DFT results

| Formula | Symmetry | Functional | Mean atoms-in-molecules (AIM) charge on Ba [e] | Mean atoms-in-molecules (AIM) charge on Mg [e] | Mean atoms-in-molecules (AIM) charge on Ag [e] |
|---|---|---|---|---|---|
| Ag7Mg12Ba2 | P-6 | r²SCAN | 1.14 | 1.32 | -2.59 |